First-principles data

(101) surface of α-cristobalite SiO2 with a single-silanol density of 4.9 nm⁻², O atom (bonded to Mo) of intact adsorbed MoOCl4, at a coverage of 0.61/nm² by PBEsol ΔSCF on r2SCAN+rVV10 geometries (remark: its lab check passed, but had no case like this) => O 1s binding energy (referenced to the vacuum level of the adsorbate-free surface, calibrated to one measured line) 537.92 eV, O 1s core-level shift with respect to the substrate line -0.02 eV